Q: What does PBEsol on HSE06 geometries give for a Be-on-Ga substitution (Be_{Ga}) in beta-gallium(III) oxide (charge +1, spin 1, on the Ga site with 4 O at a mean 1.84 Å, about C1 symmetry, nucleus: Ga with 4 O at 1.81 to 1.93 Å, 3.37 Å from the atom with the most spin) (remark: a lower, rearranged state exists)?
A: The e²qQ/h for ⁶⁹Ga is 25.6 MHz and the spin density integrated over the atom's Voronoi cell is -0.004 electrons.

Q: What does HSE06 on r2SCAN+rVV10 geometries give for ZB AlN containing 16.7% lithium and 16.7% tantalum (cation basis) (stress-free, Al32Li8Ta8N48 SQS supercell, one configuration) (remark: this method missed its lab check)?
A: The calculated E_gap (counting any defect levels) is 1.6 eV.

Task: estimate the HSE06 + one-dimensional multiphonon theory result for Mo on Ti's site in rutile TiO2 (space group P42/mnm) (net spin 0 μB at charge +2 and 1 μB at charge +1) (remark: depends on the cell's size; from an extrapolated curve; other routes probably dominate; such values missed their lab check badly, and real capture can be far faster).
Answer: direct multiphonon electron capture cross-section at 300 K, charge state +2 1.1e-15 cm², direct multiphonon electron capture cross-section at 150 K, charge state +2 1.9e-15 cm², direct multiphonon electron capture cross-section at 450 K, charge state +2 8.2e-16 cm², Cn (300 K, direct multiphonon capture, defect charge q = +2 before capture) 1.4e-08 cm³/s and thermal activation energy of σn near 300 K, electron capture at q = +2 -0.02 eV

Task: estimate the RPBE on r2SCAN geometries result for Pt on N's site in Ta4N3 (space group I4/mmm) (vacancy-ordered rock-salt structure, the lowest of the inequivalent sites) (remark: not checked against measurements).
Answer: E_sol(Pt) vs. bulk Pt and N2 5.89 eV

Task: estimate the r2SCAN+rVV10 result for a 5-atom Mn cluster on bare GaAs(110) (lowest form found, unreacted with the surface) (remark: this method missed its lab check; includes a change of depth between the clusters; a larger cell may hold a lower, longer shape; rests on an intact structure that is metastable against reacting with the surface; the flat form isn't level).
Answer: E_frag (3 + 2 atoms, fragments adsorbed) 0.39 eV

Q: What does HSE06 ΔSCF on r2SCAN geometries give for the nearest metal to an H on metal at interstitial H (charge -1) in amorphous indium gallium zinc oxide with an atomic ratio of In:Ga:Zn = 4:1:1 (remark: not checked against measurements; a learned potential made the glass; without the cell's charged background, about 0.2 eV higher per unit of positive charge; some sites include a lasting rearrangement of the glass; most sites probably have a lower form)?
A: The Zn 2p XPS binding-energy shift from the element's average in the defect-free film (mean over 10 Zn-occupied sites) is 0.01 eV, the lowest Zn 2p binding energy shift among 10 Zn sites with respect to the Zn average in the defect-free film is -0.28 eV, the highest Zn 2p core-level shift among 10 Zn sites, relative to the mean Zn 2p binding energy of the defect-free film is 0.35 eV, the Zn 2p core-level shift (CLS) from the mean Zn 2p binding energy of the defect-free film, averaged over the 7 sites with 3 O and 1 H nearest neighbours is -0.07 eV and the Zn 2p core-level shift (CLS) from the mean Zn 2p binding energy of the defect-free film, averaged over the 3 sites with 4 O and 1 H nearest neighbours is 0.17 eV.

Q: What does r2SCAN+rVV10 on rescaled rev-vdW-DF2 geometries give for diffusion of H toward the bulk at the stepped Rh(211) surface (1.4 H atoms per nm², from the lowest-energy adsorption site to the lowest-energy subsurface site at depth ≤ 2.15 Å) (remark: the same calculation in rev-vdW-DF2 missed its lab check; the slab may have a lower magnetic state)?
A: The overall energy barrier without zero-point correction is 0.92 eV.

Task: estimate the rev-vdW-DF2 result for an ordered monolayer of the amine C12H27N (R-NH2 → RNH2*, R = dodecyl) on bare Pd(111) (4.36 molecules per nm², 2 per cell) (remark: r2SCAN+rVV10's magnetism here may be an artefact).
Answer: number of tail bonds in the gauche conformation 0 per cell, ⟨N_bonds⟩ (molecule–surface) 1 per molecule and mean bond length between adsorbate N and surface Pd 2.20 angstrom

Task: estimate the HSE06 on r2SCAN geometries result for an O atom (neighbours Ga at 1.82 Å (which has 4 O), Ga at 1.88 Å (4 O), Zn at 2.03 Å (5 O); 3.13 Å from the defect) at an O vacancy (charge 0; the missing O was bonded to 2 Ga and 1 Zn; nearest metals Ga at 1.6 Å, Ga at 1.9 Å, Zn at 2.6 Å, Ga at 3.0 Å and Ga at 3.1 Å) in amorphous indium gallium zinc oxide with an atomic ratio of In:Ga:Zn = 1:2:1 (remark: such values missed their lab check; a learned potential made the glass).
Answer: ¹⁷O C_Q 6.01 MHz and ηQ 0.08

Q: What does r2SCAN meta-GGA give for titanium diboride (space group P6/mmm) (structure type AlB2, shear plane (0001), shear direction [2-1-10], other σij = 0)?
A: The shortest Ti–B bond length at peak stress among bonds present in the unstrained crystal is 2.23 angstrom, the maximum Ti–B bond length at peak stress (bonds as defined in the unstrained crystal) is 2.78 angstrom, the minimum B–B distance at maximum stress among atoms that are neighbors in the unstrained crystal is 1.74 angstrom and the largest separation of initially neighboring boron atoms at the highest stress reached is 1.75 angstrom.

Task: estimate the ωB97X-D3(BJ) result for Co(acac)2 + HI → Co(acac)I + Hacac (gas phase) (Hacac: acetylacetone (enol), acac: acetylacetonate).
Answer: quartet-path activation entropy (298 K, 1 bar) relative to the isolated reactants -142.0 J/(mol K) and zero-point term in ΔH‡ for the quartet pathway, referenced to separated reactants 7.7 kJ mol⁻¹

Task: estimate the ωB97M-V/SMD//B3LYP-D4 result for the aqueous cleavage of the Si-Cl bond of Si(SiH3)3-Cl (a cluster model of silicon after a halogen's etch) by HF2⁻ (4 further explicit waters, etchant at 1 mol/L, associative path) (remark: this method missed its lab check; no saddle was found, so a constrained structure stands in for it).
Answer: G(TS1) − G(separated reactants) for Si–F formation at 25 °C 20.5 kJ mol⁻¹ and free energy of the second transition state (Si–Cl bond breaking) relative to the isolated reactants at 25 °C -13.9 kJ mol⁻¹

Task: estimate the r2SCAN molecular dynamics result for the recoil ejection of Al from the surface of O/Al(111) at a coverage of 3.6 atoms/nm² (Al launched straight out along the surface normal, E_recoil = 6.779 eV, 6×Al-Al + 2×Al-O bonds, 0.61 Å under the highest atom, A = 0.83 nm², T = 0 K, one run).
Answer: instantaneous restoring force experienced by Al at time 66.47 fs 1.40 eV/Å, instantaneous restoring force experienced by Al at time 83.8 fs 1.06 eV/Å, instantaneous restoring force experienced by Al at time 104.8 fs 0.39 eV/Å and instantaneous restoring force experienced by Al at time 128.79 fs 0.25 eV/Å

Q: What does r2SCAN + one-dimensional multiphonon theory with HSE06 coupling give for a Fe-on-Sn substitution (Fe_{Sn}) in rutile tin dioxide (spin-polarized, total moment 3 μB at charge state +1 and 4 μB at charge state 0) (remark: a lower electronic state was found; other routes probably dominate; such values missed their lab check badly, and real capture can be far faster)?
A: The hole trapping cross-section at 300 K, direct multiphonon mechanism, trap charge 0 before capture is 5.1e-18 cm².

Task: estimate the r2SCAN on r2SCAN+rVV10 geometries result for the reaction Ge-Se + NH3 → Ge-NH2 + H-Se of one molecule with one Ge-Se bond in vitreous GeSe2 (at one 2.4 Å bond picked for a low product, with the attacked Ge bonded to 4 Se, and the leaving Se to 1 Se and 1 Ge at an angle of 108° to the bond) (remark: the same calculation in r2SCAN+rVV10 missed its lab check on reaction energies; a learned potential made the glass).
Answer: reaction energy relative to the gas-phase molecule and the pristine glass (negative = exothermic) 0.22 eV

Task: estimate the RPBE result for diffusion of Ni along the Rh(111)–α-Al2O3(0001) coincidence boundary, Al2O3 being Al-terminated (3:1 coincidence cell, rotation angle 30°, Al2O3 strained by -2.2% and -2.2%) (remark: the same calculation in r2SCAN missed its lab check; an idealized interface; the cell's two interfaces act on each other across the thin layer).
Answer: activation energy for diffusion along [-101] (including any defect formation energy) 2.29 eV, activation energy for diffusion along [1-21] (including any defect formation energy) 2.29 eV, activation energy difference relative to bulk diffusion, along the easiest direction -0.91 eV and effective boundary activation energy with segregation, Qgb + E_seg, minus the bulk activation energy (lowest-Q direction) -1.06 eV